[DFT-PBEsol] NaCl-type neptunium mononitride, (001) face, 19.2 Å slab (remark: doubtful: differences from other cells or methods may come from unequal k-meshes, smearings or other settings): largest spin moment on one atom = 2.705 μB
[DFT-HSE06] CaPuO₄ in R-3m, (11-20) face, 3.8 Å slab: largest spin moment on one atom = 2.000 μB
[DFT-PBEsol] Tl2MnSnCl6 in R-3, (11-20) surface, 7.4 Å film (remark: not the ground state; doubtful: the result may have an error that comes from the set-up or the analysis): largest spin moment on one atom = 4.225 μB
[DFT-HSE06] Cs₂AuMnBr₆ in I4/mmm, (100) face, 11.6 Å slab: largest spin moment on one atom = 4.106 μB